## diamond-cubic Ge, Li–In defect pair (Liᵢ–In_Ge), C_3v configuration in the 0 charge state, lattice constants fixed at measured values
r2SCAN results
mean distance from Li to 3 Ge neighbours (for the defect's Li, 64-site cell, one k-point): 2.567 Å
net spin moment: 0 μB